Formula  Symmetry  Case  experiment  Functional  Remark  Mean electron mass [electron masses]
AlGaN₂  #129  on the lattice of ScAlN2  -  PBEsol  -  0.29
cubic BaF2  Fm-3m  at 7.5 GPa  -  PBEsol+D3(BJ)  -  0.47
Na2Se  Fm-3m  on the lattice of Na2S  -  PBE  -  0.24
platinum(II) sulfide (PtS)  #131  -  -  revTPSS  -  1.12
c-boron arsenide  -  +1.2% biaxial strain in the (111) plane  -  r2SCAN  -  0.29
Al₂YScN₄  #99  -  -  PBE  doubtful  0.24
B₂AsSb  #160  +0.75% uniaxial strain along [0001]  -  RPBE  -  0.31
AlBN₂  #156  -  -  PBE  -  0.50
SnHfO₄  #109  -  -  PBEsol  -  0.32
wurtzite ZnO  P63mc  +2% biaxial strain in the (0001) plane, other dimensions held  unstrained ZnO (P63mc): electron mass = 0.26 m_e  r2SCAN  -  0.18
CaF2  Fm-3m  -1% biaxial strain in the (001) plane  -  PBE  -  0.56
zinc-blende silicon carbide  -  -  electron mass = 0.31 m_e (zincblende)  rSCAN  -  0.29
Rh₃LiNa₂O₆  #12  -  -  LDA  doubtful  1.23
half-Heusler PtHfGe  #216  +0.8% uniaxial strain along [001]  -  AM05  doubtful  1.02
perovskite KMgF3  Pm-3m  at 9 GPa  -  PBEsol+D3(BJ)  -  0.51
rock-salt sodium chloride  -  -  -  PBE  -  0.40
Zr2N2S  P-3m1  +2% biaxial strain in the (0001) plane  -  PBEsol  -  0.45
BAlP₂  #115  -  -  r2SCAN  -  0.46
zinc-blende copper(I) chloride  -  -  electron mass = 0.41 m_e  GLLB-SC  -  0.30
CoVSi  #216  -  -  LDA  -  0.30
gold(I) sulfide (Au₂S)  #224  at 1 GPa  -  r2SCAN  doubtful  0.21
BaCu2Se2  I4/mmm  -1.5% biaxial strain in the (001) plane, other dimensions held  -  r²SCAN+SOC  -  0.23
InAl₂Cu₃O₆  #12  -  -  revPBE+D3  -  0.57
K3BrO  Pm-3m  -  -  GLLB-SC  -  0.48